Calculated properties

compound  space group  case  functional  result
BaCaIn2AsP  C2/m  -  MACE-MPA-0 (machine-learned potential)  shear modulus (VRH average) 15.99 GPa; Hill Young's modulus E$_{H}$ 41.21 GPa; Poisson's ratio (Voigt–Reuss–Hill average) 0.288; polycrystalline P-wave velocity 3.331 km s⁻¹; polycrystalline shear wave velocity 1.817 km s⁻¹; Θ$_{D}$ (elastic) 195.7 K
Ba$_{3}$SrC$_{8}$  C2  sheared by +3.6% between the [100] and [010] axes  DD-RSH-CAM+SOC  computed direct band gap 4.882 eV
Ca$_{2}$AlGa$_{3}$Te$_{8}$  Pm  -  DFT (r2SCAN)  cell volume per atom 32 Å³/atom
Sr$_{2}$PdPtAs$_{2}$  Pc  -  hybrid DFT (HSE06)  heat of formation -1.1 eV per atom
RuTaCN  Amm2  -  BEEF-vdW  cell volume per atom 11 Å³/atom
HfMnRu2  P4/mmm  -  DFT (r2SCAN)  mass per unit volume 11.87 g cm⁻³; average nearest-neighbor distance 2.705 Å; a-axis lattice constant 4.376 Å; cell parameter along the c axis 3.182 Å; average distance from the Hf site to its 14 nearest neighbors 2.885 Å
phosphorus(III) chloride  P$\bar{1}$  -  DFT (LDA)  CBM effective mass 0.95 m_0
Au$_{2}$InGaO$_{4}$  Pnnm  -  DFT (PBEsol)  heat of formation -1.1 eV per atom
La$_{3}$FeBi  R3m  biaxially strained by -1% in the (0001) plane  HSE12s+SOC  computed electronic band gap 0.0 eV
Mg$_{6}$NPAs$_{2}$  Fm$\bar{3}$m  -  DD-r2SCANH  computed electronic band gap 1.8 eV
CdSnSiO$_{5}$  C2/c  -1.6% uniaxial strain parallel to [001]  DFT (r2SCAN)  lowest Γ-point phonon frequency excluding acoustic modes (imaginary reported as negative) 21.32 1/cm; average high-frequency dielectric constant 3.492; isotropically averaged refractive index n(λ → ∞) 1.869
RbMg$_{4}$As$_{3}$  P4/mmm  -  DFT (r2SCAN)  heat of formation -0.8 eV per atom